First-principles data

tetragonal CdSnAs2 (110)/cubic CuI (110) junction | r2SCAN+rVV10 (remark: not checked against measurements) | valence band offset of the film with respect to the substrate -0.31 eV | conduction band offset of the film with respect to the substrate -1.84 eV